Simulation summary

We ran PET-OMAD-S (machine-learned potential) on VZr$_2$CN$_2$ (space group P3m1, no. 156) and found that its shear modulus (Hill average) is 147.9 GPa, its Young's modulus (Hill average) is 370.5 GPa, its elastic constant C11 is 425.2 GPa, its elastic constant C12 is 140.6 GPa, its elastic constant C13 is 175.8 GPa and its elastic constant C33 is 409.4 GPa.